| formula | symmetry | case | method | remark | energy of formation [eV] |
|---|---|---|---|---|---|
| FeIr4Co3 | I4/mmm | neutral iridium-on-cobalt antisite defect (Ir_Co) (next to 4 Fe and 8 Ir), 32-atom supercell, elemental reference states | r2SCAN | - | -0.26 |
| Mo6IrCu | Pm-3 | neutral Mo-on-Ir antisite, 32-atom cell, from the pure elements | HSE06 | doubtful: it includes the strain energy of another functional's geometry | 0.79 |
| Ca2Ag5Zn2 | P4/mmm | neutral Zn-on-Ca antisite (12-fold site), 36-atom cell, from the pure elements | HSE06 | doubtful: it includes the strain energy of another functional's geometry | 0.29 |
| Sc5In2AlN8 | C222 | neutral Al-on-In antisite, 48-atom cell, from the pure elements | PET-OMat-S (machine-learned potential) | - | -2.79 |